Calculated properties

Calculations on monoclinic LuSeO₃F (010) in P2₁/m, no. 11 (10.3 Å thick layer) with HISS yield an IP of 8.13 eV. Calculations on a slab cut parallel to the (112̄0) plane of Ni₃GeSi (thickness: approx. 8 Å, indexing: ordered cell, substitution: V for outermost Ge) with DFT-PBEsol yield a work function Φ of 4.99 eV. With TASK, we obtain for the (111) surface of Rb2ZrBr6 in Fm-3m (18.4 Å film) an IP of 6.84 eV. With PET-OMat-S (machine-learned potential), we obtain for tetragonal K₄Mg₄As₂BiSb in I4mm, no. 107 a bulk modulus B of 23 GPa. With DFT-r2SCAN, we obtain for a neutral hydrogen interstitial in monoclinic barium palladium nitride (Ba₆PdN) in C2/m, no. 12 (32-atom supercell) a density of states within about 0.4 eV of the Fermi energy of 0.906 states/eV per atom. With DFT-r2SCAN, we obtain for an arsenic dopant on a germanium site in orthorhombic copper titanium germanide (CuTiGe) in Pnma, no. 62 (with 25% arsenic) a length of lattice vector a of 6.317 Å, a unit-cell parameter b of 3.707 Å, a cell parameter along the c axis of 7.372 Å, an average bond length at the dopant site (9 nearest neighbors) of 2.562 Å and a ΔV_atom/V_atom of 0.132 %. With HISS, we obtain for the (100) facet of orthorhombic TiCu₂ intermetallic in Cmcm, no. 63 (3.9 Å thick layer) a work function Φ of 4.74 eV. Calculations on tetragonal Ba₂SiGeN₄ in I4̄, no. 82 with LAK yield a median of the energy distribution of optical transitions of 7.264 eV. Calculations on Zn substituting for B in LiBaBO3 in P21/c (1 in 8) with r²SCAN+rVV10 yield a theoretical widest band gap in the vicinity of the Fermi level of 4.582 eV and a theoretical highest occupied to lowest unoccupied eigenvalue gap of 0.386 eV. Calculations on the (112̄0) facet of trigonal tantalum aluminum nitride (TaAlN₂) in P3m1, no. 156 (6.2 Å thick layer) with HSEsol yield an electron affinity (EA) of 2.93 eV. With DFT-r2SCAN, we obtain for the (100) facet of tetragonal LaNi₉In₂ intermetallic in P4/mbm, no. 127 (8.2 Å thick layer) a work function Φ of 4.45 eV. Calculations on tetragonal Fe₂MnGeN (100) in I4/mcm, no. 140 (7.7 Å thick layer) with PBEsol+DMFT (remark: not the ground state) yield a theoretical band gap of 0.00 eV. Calculations on a lithium dopant on a zirconium site in rocksalt ZrN in Fm3̄m, no. 225 (with 3.7% lithium) with DFT-HSE06 yield a density of states within about 0.4 eV of the Fermi energy of 0.231 states/eV per atom. Calculations on the (110) facet of tetragonal IrPtNi₃Al₅ intermetallic in P4mm, no. 99 (6.2 Å thick layer) with DFT-PBEsol yield a work function Φ of 4.91 eV. With rVV10, we obtain for Pd substituting for Nb (site 2 of 2) in NbSe2 in P63/mmc (1 in 16) a density of states within about 0.4 eV of the Fermi energy of 0.556 states/eV per atom. Calculations on the (100) facet of tetragonal Zn₇Al intermetallic in I4/mmm, no. 139 (7.7 Å thick layer) with DFT-HSE06 (remark: doubtful: it includes the strain energy of another functional's geometry) yield a surface energy σ of 0.99 J m-2.